Simulation summary

Formula & Space group & Case & Functional & Remark & Result \\
\hline
potassium metatitanate (K2TiO3) & Cmcm & vanadium-for-Ti substitution, site fraction 1/6 & PBEsol & - & substitution energy 2.10 eV \\
LaCuO3 & R-3c & W substituting for La, 1 in 8 & r2SCAN & doubtful & substitution energy 3.24 eV \\
yttrium lutetium oxide YLuO3 & R3c & neutral point defect Y_Lu, 30-atom cell, chemical potentials of the pure elements & PET-OMat-S (machine-learned potential) & - & formation energy 0.31 eV \\
Ir4Ni intermetallic & R-3m & (0001) surface plane, film 10.7 angstroms in thickness & LDA & doubtful: it includes the strain energy of another functional's geometry & surface energy 3.37 J/m² \\